First-principles data

Sc3Ir3Rh3Al2Ga (No. 44) was studied in r²SCAN+SOC, where its density of electronic states g(E) within roughly 0.4 eV on either side of the Fermi level equals 0.208 states/eV per atom and its mixing energy relative to ScIrRhGa and ScIrRhAl in the F-43m structure equals -0.846 meV per atom.